Computed values

Ge2O8SnTi (Immm, no. 71) / DFT-LDA / electron band mass: 1.06 m_e